Calculations on a neutral W vacancy (next to 4 Ti and 4 W) in W2TaTi (P-3m1, no. 164) (36 atoms/cell) with MS-PBEl yield an electronic DOS in a window of about ±0.4 eV centered on the Fermi energy of 1.050 states/eV per atom. Calculations on a neutral Zn vacancy in Ga2ZnZr (P4/mmm, no. 123) (32 atoms/cell) with vdW-DF2 yield an electronic DOS in a window of about ±0.4 eV centered on the Fermi energy of 0.283 states/eV per atom. With HSE06, we obtain for a V2CSn MAX phase(11-20) slab (P63/mmc, no. 194) (6.2 Å thin film) an electronic DOS in a window of about ±0.2 eV centered on the Fermi energy of 0.461 states/eV per atom. Calculations on ZnCd4SeSTe3 (Cm) with PET-OMat-S (machine-learned potential) yield a G_VRH of 15.71 GPa, a Young's modulus (Voigt–Reuss–Hill average) of 41.58 GPa, a largest normal-mode wavenumber at the simulation cell's Brillouin-zone center of 242.5 cm⁻¹, an energy relative to the composition-weighted average of ZnCd4Se2Te3 and ZnCd4S2Te3 in their Cm forms of 4.294 meV/atom, a ν (Hill average) of 0.323 and a longitudinal sound velocity v_l (polycrystalline) of 3.353 km s⁻¹.